- Cu2NiO4 (Imma): DFT-PBEsol volume per atom 10 Å3/atom
- Pd4GeSi (P-6), neutral Ge-on-Si antisite (site 2 of 2), 36-atom cell, from the pure elements: DFT-PBEsol E<sub>form</sub> 0.7 eV
- monoclinic In<sub>3</sub>Al<sub>2</sub>GaP<sub>3</sub>As<sub>3</sub> (Cm, no. 8), (010) facet, t<sub>film</sub> = 12.3 Å: DFT (r2SCAN) electron affinity χ 4.0 eV
- monoclinic W<sub>4</sub>As<sub>4</sub>I<sub>3</sub>Br (Pm, no. 6): r2SCAN+D3(BJ) theoretical density 9.118 g/cm^3, mean nearest-neighbor separation 2.618 angstrom, lattice parameter a 6.179 angstrom, b lattice parameter 3.397 angstrom, lattice parameter c 12.98 angstrom, ∠(a, c) of the conventional cell 90.64 °
- Ga2O3 (R-3), (11-20) surface, 7.6 Å film: RPBE (remark: doubtful: it includes the strain energy of another functional's geometry) surface energy γ 0.9 J/m2
- monoclinic Cs<sub>2</sub>AuCuO<sub>2</sub> (C2/m, no. 12), (010) facet, t<sub>film</sub> = 5.8 Å: DFT (r2SCAN) electron affinity χ 0.8 eV
- orthorhombic SnSiO<sub>4</sub> (Pmn2<sub>1</sub>, no. 31), (100) facet, t<sub>film</sub> = 5.9 Å: DFT (LDA) (remark: doubtful: it includes the strain energy of another functional's geometry) surface energy γ 1.6 J/m2
- Pd5CdSe (P4/mmm), neutral Pd vacancy (12-fold site), 28-atom cell: DFT (r2SCAN) electronic density of states near the Fermi level (within about 0.4 eV) 0.384 states/eV per atom
- tetragonal WGeSi (I4mm, no. 107), (100) facet, t<sub>film</sub> = 9.8 Å: optB86b-vdW workfunction 5.0 eV
- orthorhombic Al<sub>2</sub>B<sub>4</sub>PN<sub>5</sub> (C222, no. 21): RPBE (remark: doubtful: it includes the strain energy of another functional's geometry) E<sub>form</sub> -0.7 eV atom⁻¹
- Zr3Hf3N8 (Imm2), neutral Hf vacancy (6-fold site), 28-atom cell, from the pure elements: MACE-MPA-0+D3(BJ) (machine-learned potential) E<sub>form</sub> 10.1 eV
- monoclinic Mg<sub>2</sub>SnSiN<sub>4</sub> (Pm, no. 6): MACE-MPA-0 (machine-learned potential) volume per atom 13 Å3/atom
- cubic GeTe: DFT-PBE highest Gamma-point phonon wavenumber of the calculated cell 78.85 cm-1
- NiAg (Pm-3m): DFT-PBEsol volume per atom 13 Å3/atom
- Y<sub>4</sub>C<sub>4</sub>IBr<sub>3</sub>, two-dimensional crystal: revPBE (remark: doubtful: it includes the strain energy of another functional's geometry) mixing energy relative to isostructural YCBr and YCI sheets 0.729 meV atom⁻¹
- tetragonal Pb<sub>2</sub>HfTiO<sub>6</sub> (P4mm, no. 99): PW91 theoretical largest energy gap near the Fermi level 2.476 eV, theoretical occupied-unoccupied gap 2.476 eV
- rhombohedral Hg<sub>4</sub>ZnS<sub>5</sub> (R3m, no. 160), (11-20) facet, t<sub>film</sub> = 8.3 Å: DFT-PBE surface energy γ 0.2 J/m2
- hexagonal Mo<sub>2</sub>CrN<sub>3</sub> (P-6m2, no. 187), Sb at the Mo position (Sb<sub>Mo</sub>), x_Sb = 12.5%: DFT (LDA) electronic density of states near the Fermi level (within about 0.4 eV) 0.630 states/eV per atom
- NbO2 (I41/a), neutral O vacancy (site 2 of 2), 24-atom cell, Nb-rich: SevenNet-0 (machine-learned potential) E<sub>form</sub> 1.5 eV
- orthorhombic TaW<sub>2</sub>CN<sub>2</sub> (Amm2, no. 38): r2SCAN+rVV10 theoretical energy gap 0.0 eV
- tetragonal MnFeGe<sub>4</sub> (I422, no. 97), (100) facet, t<sub>film</sub> = 11.9 Å: DFT-PBE workfunction 4.5 eV
- monoclinic WMoSi<sub>4</sub> (P2, no. 3), Ge at the Si position (Ge<sub>Si</sub>) (site 4 of 8), site fraction 1/24: DFT (r2SCAN) lattice parameter a 4.593 angstrom, b lattice parameter 7.957 angstrom, lattice parameter c 6.604 angstrom, mean distance between the dopant and its 10 nearest neighbours 2.647 angstrom, relative change in volume per atom 0.540 %
- PTaC<sub>2</sub>, Sb at the P position (Sb<sub>P</sub>) (4-fold site) in a sheet, site fraction 1/8: DFT-PBE (remark: doubtful) workfunction 5.5 eV
- trigonal TaNbS<sub>3</sub>Se (P3m1, no. 156), neutral C in an interstitial position (C<sub>i</sub>), vs. pure elements, 24 atoms/cell: optB88-vdW (remark: doubtful: it includes the strain energy of another functional's geometry) E<sub>form</sub> 3.3 eV